Formula & Case & Method & Remark & Molecular desorption activation energy from the local Arrhenius slope at 250 °C [eV] & log10 k$_{des}$ (k$_{des}$ in s⁻¹) for desorption of the intact molecule at 150 °C & log10 k$_{des}$ (k$_{des}$ in s⁻¹) for desorption of the intact molecule at 250 °C & log10 k$_{des}$ (k$_{des}$ in s⁻¹) for desorption of the intact molecule at 350 °C & log10 k$_{des}$ (k$_{des}$ in s⁻¹) for desorption of the intact molecule at 450 °C \\
\hline
bare a-HfO$_{2}$ & aniline adsorbed, 1.19 nm² cell & transition-state theory on ωB97M-V//r2SCAN+rVV10 & not checked against measurements; one patch of a glass that a learned potential made & 2.14 & -7.4 & -2.5 & 0.8 & 3.2 \\